{"compound": "orthorhombic AlAg3S4", "space_group": "Amm2, No. 38", "method": "r2SCAN", "crystallographic density Dx [g cm⁻³]": 4.530, "average nearest-neighbor distance [Å]": 2.339}
{"compound": "In2Ga5Bi7", "space_group": "R3m", "method": "r2SCAN", "crystallographic density Dx [g cm⁻³]": 7.144, "average nearest-neighbor distance [Å]": 2.781, "a-axis length [Å]": 4.576, "lattice parameter c [Å]": 78.50, "Bi-site bond length averaged over the 4 nearest neighbours [Å]": 2.804}
{"compound": "trigonal TaHf3P4", "space_group": "P3m1, No. 156", "method": "r2SCAN", "crystallographic density Dx [g cm⁻³]": 10.02, "average nearest-neighbor distance [Å]": 2.551, "a-axis length [Å]": 3.645, "lattice parameter c [Å]": 12.10, "Ta-site bond length averaged over the 6 nearest neighbours [Å]": 2.551}
{"compound": "cubic ordered SrTe0.75S0.25", "space_group": "Pm-3m, No. 221", "system": "+1% uniaxial strain along [001]", "method": "PBEsol", "crystallographic density Dx [g cm⁻³]": 4.632, "average nearest-neighbor distance [Å]": 3.237, "shortest Te–neighbor distance in the first coordination shell [Å]": 3.237, "longest Te–X distance (X = first-shell neighbor) [Å]": 3.273, "average transverse strain [%]": -0.110}
{"compound": "tetragonal GaIn4Sb4As", "space_group": "I-4m2, No. 119", "method": "PBEsol", "crystallographic density Dx [g cm⁻³]": 5.642, "average nearest-neighbor distance [Å]": 2.728, "a-axis length [Å]": 4.509, "lattice parameter c [Å]": 31.59, "Sb-site bond length averaged over the 4 nearest neighbours [Å]": 2.773}
{"compound": "tetragonal ordered CoS0.5Se0.5", "space_group": "I-42d, No. 122", "method": "PBEsol", "crystallographic density Dx [g cm⁻³]": 5.977, "average nearest-neighbor distance [Å]": 2.136, "a-axis length [Å]": 4.953, "lattice parameter c [Å]": 10.37, "Co-site bond length averaged over the 4 nearest neighbours [Å]": 2.183}
{"compound": "trigonal Zr4S6SeTe", "space_group": "P3m1, No. 156", "method": "r2SCAN+rVV10", "crystallographic density Dx [g cm⁻³]": 4.375, "average nearest-neighbor distance [Å]": 2.604, "a-axis length [Å]": 3.723, "lattice parameter c [Å]": 24.16, "Zr-site bond length averaged over the 6 nearest neighbours [Å]": 2.625}
{"compound": "LiFePb2O6", "space_group": "I4/m", "method": "r2SCAN", "crystallographic density Dx [g cm⁻³]": 8.637, "average nearest-neighbor distance [Å]": 1.956, "a-axis length [Å]": 5.373, "lattice parameter c [Å]": 7.633, "Fe-site bond length averaged over the 6 nearest neighbours [Å]": 1.837}